a free-standing (001) film of 6 cation layers cut from antipolar orthorhombic (Pbca) HfO2, indexed on a 10.0 × 5.2 × 5.0 Å cell, bare
functional: LDA on r²SCAN+rVV10 geometries
remark: not checked against measurements; it may have no barrier to the lower form; only metastable
surface energy (mean of both faces): 2.01 J/m2
energy relative to the bulk monoclinic (P21/c) phase: 573.9 meV per cation
magnitude of the difference between its faces' vacuum levels: 0.00 eV

a-InGaO (In:Ga = 1:1), O atom (neighbours Ga at 1.92 Å (which has 4 O), In at 2.15 Å (5 O), In at 2.25 Å (6 O), In at 2.34 Å (6 O); 3.96 Å from the defect) at an O vacancy (charge +2; the missing O was bonded to 1 In and 2 Ga; nearest metals Ga at 2.1 Å, In at 2.3 Å, Ga at 2.4 Å, Ga at 3.0 Å and In at 3.5 Å)
functional: r2SCAN meta-GGA
remark: such values missed their lab check; a learned potential made the glass
quadrupole coupling C_Q of ¹⁷O: 3.84 MHz
field-gradient asymmetry η: 0.35

a single Na adatom on bare GaN(10-10)
functional: transition-state theory on rev-vdW-DF2
remark: the same calculation in r2SCAN+rVV10 missed its lab check on barriers; the prefactor is assumed, and may be tenfold off; only a scale, as the barrier is under 3 kT
rate per path of hopping in the easiest direction (250 °C): 8.7e+11 s⁻¹
rate per path of hopping in the easiest direction (400 °C): 2e+12 s⁻¹

InGaZnO4 (space group R3m) with 1% H substitution on the O sublattice (4.9×10²⁰ cm⁻³), separate Ga and Zn layers, neutral dopants (periodic supercell), site neighbored by 1 Ga and 3 Zn, pristine r2SCAN lattice, spin-orbit coupling excluded
functional: TASK on r²SCAN geometries
remark: the same calculation in HSE06 missed its lab check
rise of the absorption edge (undoped host with as many electrons in rigid bands): 0.721 eV
optical effective mass (undoped host with as many electrons in rigid bands): 0.369 m_e
unscreened plasma energy (undoped host with as many electrons in rigid bands): 1.35 eV

amorphous Ga2O3, O atom (neighbours Ga at 1.91 Å (which has 5 O), Ga at 1.92 Å (4 O), Ga at 1.96 Å (4 O); 2.16 Å from the defect) at an O vacancy (charge +2; the missing O was bonded to 3 Ga; nearest metals Ga at 1.9 Å, Ga at 2.4 Å, Ga at 2.7 Å, Ga at 3.0 Å and Ga at 3.2 Å)
functional: r²SCAN with a full core hole
remark: such values missed their lab check; a learned potential made the glass
shift of the onset of the O K-edge absorption (relative to the same atom without the defect): 0.33 eV
shift of the centroid of the O K-edge absorption (relative to the same atom without the defect): 0.03 eV

a 4-atom Pd cluster on α-cristobalite SiO2(101) with 4.9 F per nm², lowest form found, unreacted with the surface
functional: DFT (PBEsol)
remark: the same calculation in r2SCAN+rVV10 missed its lab check; an atom lies within the surface
binding energy per atom against isolated adatoms (positive if bound): 1.15 eV
energy to detach one atom as an isolated adatom: 2.36 eV

Mo(110) with no preadsorbed species, loss peak (mostly the antisymmetric stretch of H bonded to Mo and Si) in the infrared difference spectrum (after less before, reacting groups only, field normal to the surface, 20 cm-1 line width) of the step SiH2* → SiH* + H* (earlier: SiH4 dissociates at its bond to H, then the fragment gives H to the face), 1.1 nm² supercell
functional: r²SCAN+rVV10
remark: not checked against measurements; the product may have lower forms
infrared intensity lost (per cell, as that of one line of the same height): 1.0 km/mol

hydroxyl-terminated α-Al2O3(0001) at a bridging OH coverage of 15.3 nm⁻², Si atom (in a molecule with no bond to the surface; bonded to N and 3 C) of intact adsorbed SiMe3(NEt2), adsorbate coverage of 0.73 per nm²
functional: HSE06 ΔSCF on r²SCAN+rVV10 geometries
remark: its lab check passed, but had no case like this
core-level Si 2p3/2 binding energy (from the vacuum level of the adsorbate-free surface, calibrated to one measured line): 105.17 eV

CoSi2 (space group Fm-3m), Rh migration by the vacancy mechanism, on Co's site, paired with a vacancy of Co
functional: PBEsol on r²SCAN geometries
remark: not checked against measurements; an upper bound; activation energies built on it missed their lab check
migration barrier (in all three dimensions): 2.40 eV
top of the highest hop in which the guest moves (above the lowest guest-vacancy pair): 1.63 eV

cyclo[CCCH2CH2CCH(O)CH2CH2]_ads → cyclo[CCCH2CH2CH(O)CCH2CH]_ads + H_ads at the iridium (100) surface
functional: rev-vdW-DF2
remark: not checked against measurements
reaction energy (each species adsorbed separately): -0.27 eV

homogeneous gas-phase protolytic reaction between TiBr3I and HI producing TiBr2I2 and HBr
functional: ωB97X-D3(BJ)
reaction entropy at 298 K and 1 bar: 1.4 J/(mol K)
zero-point contribution to the reaction enthalpy: 1.3 kJ/mol

HF attack on an AlF2(H2O)-OAl(OH)2(H2O) cluster representing Al2O3 with Al–O bond rupture in aqueous medium, pathway with the entering group first bound to the metal, at 1 M etchant with 3 more explicit waters
functional: r²SCAN-D4/SMD//B3LYP-D4
remark: this method missed its lab check; the metal has fewer neighbors than in many solids, so may react far more easily than its film; the metal may hold too few waters; ωB97M-V's barriers on metals are below measured ones; forms with a further bridge, which can be much lower, were left out
Gibbs energy barrier at 25 °C (largest rise from the reactants or any minimum reached first): 39.6 kJ/mol
log10 of the Eyring rate per bond in s⁻¹ (25 °C, 1 mol/L of etchant): 5.8